DFT results

Q: What does GGA-PBEsol give for trigonal AlGeO3 (P-31m)?
A: The compression modulus is 137 GPa.